Compound & Symmetry & Functional & net magnetic moment μ [Bohr magnetons per atom] \\
\hline
PuHg2O5 & #15 & r²SCAN & 0.25 \\
Ru2Rb4OCl10 & #139 & r2SCAN+rVV10 & 0.00 \\